First-principles data

When YNiGe2 [Cmcm] is calculated with optPBE-vdW, the N(E) within ~0.2 eV of EF is 0.412 states/eV per atom.

When antiperovskite La3InC is calculated with PET-OMat-S (machine-learned potential), the atomic volume is 28.8 Å³/atom.